Calculated properties

We ran rev-vdW-DF2 on cyclo[C(CF3)CHC(CF3)OSiHO] adsorbed on Cu(111) and found that its shortest C-Cu distance (adsorbate C, surface Cu) is 2.09 Å, its shortest Si-Cu distance (adsorbate Si, surface Cu) is 2.35 Å, its max. F-C bond length (adsorbate) is 1.36 Å, its longest intra-adsorbate C-C bond length is 1.52 Å, its max. C-O bond length (adsorbate) is 1.42 Å and its max. O-Si bond length (adsorbate) is 1.72 Å.